Formula  Case  Method  Remark  Result
gas-phase reaction AsH2(NEt2) → AsH3 + EtN=CHMe  -  PBE0-D3(BJ)  not checked against measurements  reaction enthalpy at 298 K 44.1 kJ/mol; reaction entropy at 298 K and 1 bar 165 J/(mol K)
gas-phase reaction TiCpH(NMe2)2 → TiCp(NMe2) + HNMe2  -  PBE0-D3(BJ)  not checked against measurements  reaction enthalpy at 298 K 178.0 kJ/mol; reaction entropy at 298 K and 1 bar 201 J/(mol K)
the gas-phase reaction SnMe3(nBu) → SnHMe3 + C4H8  C4H8: 1-butene  ωB97M-V//PBE0-D3(BJ)  not checked against measurements  reaction enthalpy at 298 K 99.3 kJ/mol; Gibbs energy of reaction at 298 K and 1 bar 52 kJ/mol; Gibbs energy of reaction at 500 K and 1 bar 17 kJ/mol; Gibbs energy of reaction at 700 K and 1 bar -19 kJ/mol
gas-phase reaction Ta(NtBu)(NMe2)3 + HF → Ta(NtBu)F(NMe2)2 + HNMe2  -  CCSD(T)//PBE0-D3(BJ)  not checked against measurements  reaction enthalpy at 298 K -83.9 kJ/mol
vapor-phase ligand redistribution TaF$_5$ + Al(N(CH$_3$)$_2$)3 → Ta(N(CH$_3$)$_2$)F$_4$ + Al(N(CH$_3$)$_2$)2F  -  PBE0-D3(BJ)//ωB97X-D3(BJ)  not checked against measurements  reaction enthalpy at 298 K -54.6 kJ/mol
gas-phase reaction GeH3(nPr) → GeH2 + C3H8  -  PBE0-D3(BJ)  not checked against measurements  reaction enthalpy at 298 K 140.1 kJ/mol; reaction entropy at 298 K and 1 bar 148 J/(mol K)
gas-phase reaction Ti(CH$_3$)Cl$_3$ + HCl → TiCl$_4$ + CH$_4$  -  r2SCAN-D4//ωB97X-D3(BJ)  the same calculation in ωB97M-V missed its lab check on transition metals' reaction enthalpies  reaction enthalpy at 298 K -167.7 kJ/mol
gas-phase reaction IrCl(PF3)2 + NH3 → Ir(NH2)(PF3)2 + HCl  -  r2SCAN-D4//PBE0-D3(BJ)  not checked against measurements  reaction enthalpy at 298 K 55.3 kJ/mol
the gas-phase reaction CH3I → CH3 + I  -  rev-vdW-DF2//PBE0-D3(BJ)  -  reaction enthalpy at 298 K 238.8 kJ/mol
gas-phase reaction Ga(vinyl)3 → GaH(vinyl)2 + C2H2  -  PBE0-D3(BJ)  not checked against measurements  reaction enthalpy at 298 K 187.4 kJ/mol; reaction entropy at 298 K and 1 bar 143 J/(mol K)
the gas-phase reaction Si(OEt)4 → Si(OH)(OEt)3 + C2H4  -  r2SCAN-D4//PBE0-D3(BJ)  not checked against measurements  reaction enthalpy at 298 K 63.0 kJ/mol
gas-phase reaction WF5 + SiH4 → WHF4 + SiH3F  -  ωB97M(2)//PBE0-D3(BJ)  not checked against measurements  reaction enthalpy at 298 K -26.2 kJ/mol
gas-phase reaction Al(CH3)3 → Al(CH2)(CH3) + CH4  -  rev-vdW-DF2//PBE0-D3(BJ)  not checked against measurements  reaction enthalpy at 298 K 240.1 kJ/mol
the gas-phase oxidative addition Rh(acac)(CO) + CH4 → RhH(acac)(CH3)(CO)  acac: acetylacetonate  ωB97M-V//ωB97X-D3(BJ)  this method missed its lab check on transition metals' reaction enthalpies; a species has a lower, rearranged form  reaction enthalpy at 298 K -25.5 kJ/mol; Gibbs energy of reaction at 100 °C and 1 bar 24.9 kJ/mol; Gibbs energy of reaction at 200 °C and 1 bar 38.5 kJ/mol; Gibbs energy of reaction at 300 °C and 1 bar 51.9 kJ/mol; Gibbs energy of reaction at 400 °C and 1 bar 65.0 kJ/mol
gas-phase reaction CoHF → Co + HF  -  ωB97M(2)//PBE0-D3(BJ)  not checked against measurements  reaction enthalpy at 298 K 150.4 kJ/mol
the gas-phase reaction WCl5 + cyclo[NHSiH2NHSiH2] → W(NHSiH2NHSiH2Cl)Cl4  second reactant: a molecular model of a silazane ring of two Si; surface modeled: silicon nitride  ωB97M-V//ωB97X-D3(BJ)  not checked against measurements; a structure keeps a stray imaginary mode; strong spin-orbit coupling is left out  reaction enthalpy at 298 K -162.3 kJ/mol; Gibbs energy of reaction at 100 °C and 1 bar -104.0 kJ/mol; Gibbs energy of reaction at 200 °C and 1 bar -87.2 kJ/mol; Gibbs energy of reaction at 300 °C and 1 bar -70.4 kJ/mol; Gibbs energy of reaction at 400 °C and 1 bar -53.6 kJ/mol
the gas-phase reaction cyclo[CH(SiH3)CHCHCHCH] → cyclo[C(SiH2)CHCHCHCH] + H2  -  RPBE//PBE0-D3(BJ)  not checked against measurements  reaction enthalpy at 298 K 150.5 kJ/mol
gas-phase reaction CoCp(CO)2 → Co(CO)2 + Cp  -  RPBE//PBE0-D3(BJ)  not checked against measurements  reaction enthalpy at 298 K 310.8 kJ/mol
gas-phase reaction MoO2Cl2 → MoO2Cl + Cl  -  RPBE//PBE0-D3(BJ)  -  reaction enthalpy at 298 K 400.8 kJ/mol
oxidative addition PtCl2(CO)2(g) + SiH2Cl2(g) → Pt(SiH2Cl)Cl3(CO)2(g)  -  CCSD(T)//ωB97X-D3(BJ)  the same calculation in ωB97M-V missed its lab check on transition metals' reaction enthalpies  reaction enthalpy at 298 K 116.5 kJ/mol
gas-phase protolysis Ir(MeCp)(chd) + HI → Ir(chd)I + MeCpH  MeCpH: 1-methylcyclopentadiene, chd: 1,3-cyclohexadiene  PBE0-D3(BJ)//ωB97X-D3(BJ)  the same calculation in ωB97M-V missed its lab check on transition metals' reaction enthalpies  reaction enthalpy at 298 K 75.9 kJ/mol
the gas-phase abstraction Ti(N(CH3)2)4 + CH3 → Ti(CH3NCH2)(N(CH3)2)3 + CH4  -  PBE0-D3(BJ)//ωB97X-D3(BJ)  the same calculation in ωB97M-V missed its lab check on transition metals' reaction enthalpies  reaction enthalpy at 298 K -66.8 kJ/mol
gas-phase reaction GeH4 + HF → GeH3F + H2  -  ωB97M(2)//PBE0-D3(BJ)  -  reaction enthalpy at 298 K -37.8 kJ/mol
oxidative addition reaction W(CO)$_5$ + SiH$_2$Cl$_2$ → W(SiH$_2$Cl)Cl(CO)$_5$ in the gas phase  -  r2SCAN-D4//ωB97X-D3(BJ)  the same calculation in ωB97M-V missed its lab check on transition metals' reaction enthalpies  reaction enthalpy at 298 K -21.3 kJ/mol
gas-phase reaction WO2F2 + NH3 → WO2F(NH2) + HF  -  CCSD(T)//PBE0-D3(BJ)  not checked against measurements  reaction enthalpy at 298 K 29.9 kJ/mol
the gas-phase ligand exchange SiH2Cl2 + AlH3 → SiH3Cl + AlH2Cl  -  PBE0-D3(BJ)//ωB97X-D3(BJ)  not checked against measurements  reaction enthalpy at 298 K -68.6 kJ/mol
gas-phase reaction between VOCl$_3$ and atomic H yielding VOCl$_2$ and HCl by abstraction  -  PBE0-D3(BJ)//ωB97X-D3(BJ)  the same calculation in ωB97M-V missed its lab check on transition metals' reaction enthalpies  reaction enthalpy at 298 K -114.5 kJ/mol
the gas-phase reaction Si(CH3)3(OCH3) + HOSiH2OSiH2OH → Si(CH3)3(OSiH2OSiH2OH) + CH3OH  second reactant: a molecular model of a pair of neighbouring silanols; surface modeled: silica  r2SCAN-D4//ωB97X-D3(BJ)  not checked against measurements  reaction enthalpy at 298 K -21.2 kJ/mol
gas-phase oxidative addition RhCp + CH4 → RhH(CH3)Cp  -  CCSD(T)//ωB97X-D3(BJ)  the same calculation in ωB97M-V missed its lab check on transition metals' reaction enthalpies  reaction enthalpy at 298 K -74.7 kJ/mol
gas-phase ligand exchange MoO2Cl2 + Al(N(CH3)2)3 → MoO2(N(CH3)2)Cl + Al(N(CH3)2)2Cl  -  PBE0-D3(BJ)//ωB97X-D3(BJ)  not checked against measurements  reaction enthalpy at 298 K -75.4 kJ/mol
oxidative addition reaction Rh(CH$_2$CHCH$_2$)(CO) + HCl → RhH(CH$_2$CHCH$_2$)Cl(CO) in the gas phase  -  r2SCAN-D4//ωB97X-D3(BJ)  the same calculation in ωB97M-V missed its lab check on transition metals' reaction enthalpies  reaction enthalpy at 298 K -119.9 kJ/mol
gas-phase reaction GaEtCl2 → GaHCl2 + C2H4  -  PBE0-D3(BJ)  not checked against measurements  reaction enthalpy at 298 K 139.9 kJ/mol; reaction entropy at 298 K and 1 bar 142 J/(mol K)